Calculated properties

Formula & Case & Method & Remark & Energy of the transition state less that on the clean surface, both relative to the gas [eV] \\
\hline
HCOOH* → CHOH* + O* on ethylbenzene-precovered Ru(0001) (1.3 molecules/nm²) & 1.59 nm² cell, PhEt: ethylbenzene & RPBE//rev-vdW-DF2 & the clean surface's cell may differ in width & 0.23 \\
the reaction MoOI3* → MoOI2* + I* on Mo(110) precovered with 8.0 O per nm² & 1.12 nm² cell & RPBE//rev-vdW-DF2 & the barrier may be too high, as the path starts above the reactants' lowest state; the saddle has no imaginary mode on a rigid slab; the layer rearranges into a higher form than its reference, and a lower one may exist & 3.13 \\
Langmuir–Hinshelwood step H2O* + Cl* → HCl* + OH* on the (111) surface of Rh precovered with 6.0 Cl per nm² & slab cell with a surface area of 1.01 nm² & rev-vdW-DF2 & this method missed its lab check on clean surfaces' barriers; the barrier may be too high, as the path starts above the reactants' lowest state; the clean surface's value is doubtful & 0.42 \\
the reaction Ni(CH2CHCH2)(Cp)* → Ni(CH2CHCH2)* + (Cp)* on Al/Ni-terminated NiAl(110) precovered with 12.8 Al per nm² & 0.94 nm² cell & RPBE//rev-vdW-DF2 & DFT didn't follow the whole path; it binds differently on the clean surface; the clean surface's value is doubtful & -1.32 \\
reaction Cu(acac)2* → Cu(acac)* + acac* on Al-terminated θ-CuAl2(001) precovered with 10.9 O per nm² & 1.83 nm² cell, acac: acetylacetonate & r2SCAN+rVV10//rev-vdW-DF2 & the same calculation in rev-vdW-DF2 missed its lab check on clean surfaces' barriers; the layer has a lower arrangement that the search missed; the surface itself rearranges; counts from the reactant's rearranged layer; the top may be too high, as its layer is in a higher form than the reactant's; only an estimate, as no saddle converged; it binds differently on the clean surface; the clean surface's cell may differ in width; the clean surface's value is doubtful; further bonds break past the saddle & -0.22 \\
C54-TiSi2(111) surface step SiH2Cl2(a) → SiH2Cl(a) + Cl(a) (Si-terminated, 3.7 N(CH3)2/nm² preadsorbed) & slab cell with a surface area of 1.36 nm² & rev-vdW-DF2 & this method missed its lab check on clean surfaces' barriers; the layer rearranges into a higher form than its reference, and a lower one may exist; it binds differently on the clean surface; the clean surface's value is doubtful & 0.98 \\
reaction Ir(MeCp)(chd)* → Ir(chd)* + (MeCp)* on Ir(111) precovered with 3.7 NH per nm² & 1.61 nm² cell, chd: 1,3-cyclohexadiene & RPBE//rev-vdW-DF2 & the search may have missed a lower arrangement of the layer; the clean surface's value is doubtful; DFT didn't follow the whole path; it binds differently on the clean surface & 0.54 \\